We ran DFT-HSE06 on HN2O2PRa2 (Pnma) and found that its calculated bandgap energy is 4.33 eV.
We ran evGW0 on LaZrTaO6 (Pna21) and found that its calculated bandgap energy is 6.47 eV.
When Ce3N4 (I-43d) is calculated with DFT-HSE06, the calculated bandgap energy is 2.49 eV.
We ran DFT-HSE06 on Be4PoSe3 (I-42m) and found that its calculated bandgap energy is 2.65 eV.